r2SCAN+U run on perovskite SmMnO3, at 300 K finished: lattice thermal conductivity within one 100 nm grain (a) = 3.6 W/(m K), lattice thermal conductivity within one 100 nm grain (b) = 5.4 W/(m K), lattice thermal conductivity within one 100 nm grain (c) = 4.0 W/(m K)